crystal, symmetry, system, method, remark, formation enthalpy [eV]
rhombohedral CdIn2GeO6, R3, "V(Cd)^{0} defect, relative to the pure elements, supercell of 40 atoms", r²SCAN, -, 5.39
trigonal Ba3Ru2BiO9, P-3m1, "V(Ru)^{0} defect, relative to the pure elements, supercell of 30 atoms", mBEEF, doubtful: it includes the strain energy of another functional's geometry, 3.32
glaserite-type Rb1.5Na0.5RuO4, -, "V(Rb)^{0} defect (6-fold site), relative to the pure elements, supercell of 42 atoms", N12, doubtful: it includes the strain energy of another functional's geometry, 2.91
tetragonal ordered Hf0.5Ti0.25Zr0.25O2, I-4, "Zr(Hf)^{0} defect (8-fold site), relative to the pure elements, supercell of 48 atoms", vdW-DF-C09, doubtful: it includes the strain energy of another functional's geometry, 0.14
NbNiSn, F-43m, "neutral Nb vacancy, 24-atom cell, from the pure elements", PET-OMat-S (machine-learned potential), -, -1.20
tetragonal Ti2SiAs3, P-4m2, "As(Si)^{0} defect, relative to the pure elements, supercell of 48 atoms", HSE, doubtful: it includes the strain energy of another functional's geometry, 0.32
CuIn5S4Se4, P-42m, "neutral In vacancy (next to 2 S and 2 Se), 28-atom cell, from the pure elements", GGA-PBEsol, -, 3.70
Cd5ZnS4Se2, Pmm2, "neutral Zn-on-Cd antisite (next to 3 S and 1 Se), 24-atom cell, from the pure elements", r²SCAN, -, -0.17